formula	symmetry	case	theory	calculated bandgap energy [eV]
GdScCu<sub>4</sub>	#58	-	HSE12s	0.0
Sr<sub>3</sub>MoO<sub>6</sub>	#12	-2.25% uniaxial deformation along [010], cell otherwise fixed	DFT (PBEsol)	2.2